{"compound": "Y5N", "space_group": "R-3m, rhombohedral", "method": "r²SCAN", "density of states within about 0.2 eV of the Fermi level [states/eV per atom]": 1.004}